Simulation summary

According to rev-vdW-DF2, the reaction Ru(Me-amd)2(CO)2* → Ru(CH3NC(CH3)NCH2)(Me-amd)(CO)2* + H* on Ru(10-15) precovered with 5.9 NH per nm² (1.69 nm² cell, Me-amd: N,N'-dimethylacetamidinate) (remark: this method missed its lab check on clean surfaces' barriers; the layer rearranges into a higher form than its reference, and a lower one may exist; the search may have missed a lower arrangement of the layer) has an activation energy from the adsorbed reactant of 0.73 eV, a TS energy vs. gas-phase reactant of -2.15 eV and a change in apparent activation energy relative to the clean surface, both measured from the gas phase of 2.78 eV.

According to optB88-vdW//rev-vdW-DF2, the reaction MoO2(acac)2* → MoO2(acac)* + acac* on Mo(321) precovered with 5.4 Al per nm² (1.67 nm² cell, acac: acetylacetonate) (remark: the same calculation in rev-vdW-DF2 missed its lab check on clean surfaces' barriers; the barrier may be too high, as the path starts above the reactants' lowest state) has an activation energy from the adsorbed reactant of 0.87 eV and a TS energy vs. gas-phase reactant of -5.28 eV.

At the RPBE//rev-vdW-DF2 level, the HCOOH* → HCO* + OH* step on acac-precovered Ir(211) (1.6 acac nm⁻²) (1.82 nm² cell, acac: acetylacetonate) (remark: the layer rearranges into a lower form than its reference; the layer has a lower arrangement that the search missed; counts from the reactant's rearranged layer; the top may be too high, as its layer is in a higher form than the reactant's; the search may have missed a lower arrangement of the layer) shows an activation energy from the adsorbed reactant of 0.83 eV.

According to r2SCAN+rVV10//rev-vdW-DF2, CH3C(CH)NC(CH2)NC(CH2)CH2* dissociating to CH3C(C)NC(CH2)NC(CH2)CH2* + H* on Al/Cu-terminated η2-CuAl(001) (b < c < a) (remark: the same calculation in rev-vdW-DF2 missed its lab check) has an activation energy from the adsorbed reactant of 1.45 eV.

According to r2SCAN+rVV10//rev-vdW-DF2, the reaction Rh(hfac)(CO)2* → Rh(CO)2* + hfac* on Rh(111) precovered with 11.4 Al per nm² (1.57 nm² cell, hfac: hexafluoroacetylacetonate) (remark: the same calculation in rev-vdW-DF2 missed its lab check on clean surfaces' barriers; the surface itself rearranges; it may split as it lands; the layer has a lower arrangement that the search missed; the search may have missed a lower arrangement of the layer; the slab's lower magnetic state isn't used) has an activation energy from the adsorbed reactant of 0.52 eV.

At the optB88-vdW//rev-vdW-DF2 level, dissociation of adsorbed Al(N(CH3)2)2(Cp) into Al(N(CH3)2)2 and Cp, both adsorbed, on Al-terminated RuAl(100) (remark: the same calculation in rev-vdW-DF2 missed its lab check; an adsorbate's ring lies on the surface, and has nearly left its metal) shows an activation energy from the adsorbed reactant of 0.45 eV.

At the optB88-vdW//rev-vdW-DF2 level, the reaction Cu(dmap)2* → Cu(CH3N(CH3)CH2CH(CH2)O)(dmap)* + H* on Al-terminated θ-CuAl2(001) precovered with 2.7 CH3CH(CH2)CH3 per nm², dmap being 1-dimethylamino-2-propoxide (1.83 nm² cell, dmap: 1-dimethylamino-2-propoxide) (remark: the same calculation in rev-vdW-DF2 missed its lab check on clean surfaces' barriers; the surface itself rearranges; the layer rearranges into a higher form than its reference, and a lower one may exist; the search may have missed a lower arrangement of the layer) shows an activation energy from the adsorbed reactant of 1.84 eV.

According to optB88-vdW//rev-vdW-DF2, SiHI2(ads) → SiHI(ads) + I(ads) over Si-precovered (14.4 per nm²) Ru/Si-terminated RuSi(110) of the CsCl type (supercell area of 0.97 nm²) (remark: the same calculation in rev-vdW-DF2 missed its lab check on clean surfaces' barriers) has an activation energy from the adsorbed reactant of 0.40 eV and a change in apparent activation energy relative to the clean surface, both measured from the gas phase of 1.04 eV.